At the vdW-DF level, neutral interstitial O in cubic RuGe [#221] (supercell size: 32 atoms, chemical potential limit: Ru-rich) (remark: doubtful: it includes the strain energy of another functional's geometry) shows a formation energy of 2.4 eV.
At the DFT-PBE level, the (10-10) surface of LaNiZn [P-62m] (6.2 Å film) shows a density of states within about 0.2 eV of the Fermi energy of 0.942 states/eV per atom.
According to optB88-vdW, Sn2SSe3 [Pc] has a hole conductivity effective mass (directional harmonic mean) of 1.317 m₀.
At the DFT-PBE level, the (11-20) rhombohedral Zn2SeTe surface [#160] (thickness t = 8.4 Å) shows a surface energy per unit area of 0.2 J/m2.
According to DFT-PBEsol, the (11-20) surface of Al2PAs [R3m] (3.9 Å film) has a surface energy per unit area of 0.7 J/m2.
According to DFT-PBEsol, monoclinic PtPdTe2Se2 [#6] has a density of states within about 0.4 eV of the Fermi energy of 0.387 states/eV per atom.
According to PET-OMat-S (machine-learned potential), the (110) fcc Co surface (thickness t = 13.7 Å) has a surface energy per unit area of 2.5 J/m2. Experiment gives Co (Fm-3m) a mean surface energy of 1.95 J/m² (solid at melting point).
At the DFT-PBEsol level, the (100) tetragonal SrPtGe3 surface [#107] (thickness t = 6.7 Å) shows a workfunction of 4.0 eV.
According to DFT-PBEsol, the (11-20) surface of GaAlPSb [R3m] (6.1 Å film) has a density of states within about 0.2 eV of the Fermi energy of 0.241 states/eV per atom.
At the DFT-PBEsol level, the (100) tetragonal TiBrCl surface [#129] (thickness t = 6.9 Å) (remark: doubtful: it includes the strain energy of another functional's geometry) shows a surface energy per unit area of 0.3 J/m2.
According to PET-MAD-S 1.6 (machine-learned potential), monoclinic Pd4Si3Ge [#6] has a heat of formation of -0.5 eV per atom.
At the DFT-PBE level, C replacing N (site 1 of 2) in phenacite-type Ge3N4 (1-in-16 replacement) shows a substitution energy of 2.5 eV.
At the MACE-MPA-0 (machine-learned potential) level, a neutral B-site vacancy (next to 6 B) in rhombohedral B4C (supercell size: 30 atoms, chemical potential limit: C-rich) shows a formation energy of 3.1 eV.
At the PBEsol+D3(BJ) level, the (100) surface of SnSiO4 [P-421m] (4.5 Å film) shows an EA of 5.2 eV.
According to DFT-PBEsol, the (110) orthorhombic Ni2GeSi surface [#25] (thickness t = 6.8 Å) has a mean NN distance of 2.332 Å, a height difference between the highest and lowest nuclei in the film of 4.737 Å and a shortest interatomic distance of 2.280 Å.
According to DFT-r2SCAN, As replacing Se in trigonal Cd2SeTe [#156] (1-in-9 replacement) has a unit-cell parameter a of 4.473 Å, a c lattice constant of 7.370 Å, a ⟨dNN⟩ (dopant site, 4-fold coordination) of 2.592 Å and a relative variation of the volume per atom of -0.299 %.
At the r2SCAN+rVV10 level, the (001) surface plane of wulfenite (PbMoO4) [#88] (thickness t = 9.0 Å) shows a surface energy per unit area of 0.5 J/m2.
According to DFT-PBEsol, the (11-20) rhombohedral In2CTe surface [#160] (thickness t = 3.9 Å) has a computed lowest direct band-gap energy E_dir of 1.270 eV.
At the DFT-PBE level, the (010) surface of Ga3As2Sb [Imm2] (12.5 Å film) shows a valence band maximum below the vacuum level of 4.6 eV.
According to RPBE, the (100) orthorhombic Mn2RuGe surface [#40] (thickness t = 6.1 Å) has a workfunction of 4.4 eV.
According to r2SCAN+D3(BJ), an atomically thin sheet of monoclinic Bi3SbTe6 [#6] (2 monolayers) has a mean NN distance of 3.056 Å, a geometric thickness (center to center of the outermost atoms) of 17.99 Å and a mean interlayer spacing ⟨d⟩ of 10.48 Å.
At the DFT-PBE level, the (100) δ-NbNi3 surface (thickness t = 6.4 Å) shows a surface energy per unit area of 2.1 J/m2.
According to HSE03, N replacing O (site 5 of 7) in triclinic SnP2O7 [#2] (1-in-28 replacement) (remark: doubtful) has a computed widest gap in the density of states around EF of 2.844 eV.
At the vdW-DF-cx level, Sn replacing Mo (site 1 of 2) in triclinic MoSSe [#2] (1-in-8 replacement) (remark: doubtful: it includes the strain energy of another functional's geometry) shows a substitution energy of 4.9 eV.
According to HSE06@PBE, a neutral Sn-site vacancy in vacancy-ordered double perovskite Cs2SnCl6 (36-atom supercell) (remark: doubtful) has a computed widest gap in the density of states around EF of 2.073 eV. In the lab, undoped Cs2SnCl6 (vacancy-ordered double perovskite, Fm-3m) shows a band gap of 3.9 eV.
At the PBE+D3(BJ) level, an atomically thin sheet of monoclinic NaBiCl4 [#12] (1 ML) shows a mean NN distance of 2.731 Å, a geometric thickness (center to center of the outermost atoms) of 3.114 Å, a unit-cell parameter a of 4.064 Å and a lattice parameter b of 7.114 Å.
According to HSE06@PBE, the (001) monoclinic Ga2Al2GeO8 surface [#12] (thickness t = 22.9 Å) has a computed lowest direct band-gap energy E_dir of 3.377 eV.
At the DFT-r2SCAN level, KLiBi2O6 [R32] shows an electron band mass of 1.01 m₀.
At the DFT-r2SCAN level, H replacing N (next to 3 Hf and 3 Zr) in trigonal HfZr2CN2 [#156] (1-in-8 replacement) shows a density of states within about 0.4 eV of the Fermi energy of 0.279 states/eV per atom.
At the SCAN level, orthorhombic PbSi2Ge3 [#31] (remark: doubtful: the gap is so narrow that the bands may be crossed or inverted) shows a computed energy band gap of 0.0 eV.
According to DFT-PBEsol, tetragonal Pt2NiCu9 [#123] has a unit-cell parameter a of 3.643 Å and a c lattice constant of 10.79 Å.
At the LAK level, rhombohedral Cd5S2SeTe2 [#160] shows a computed lowest direct band-gap energy E_dir of 0.679 eV.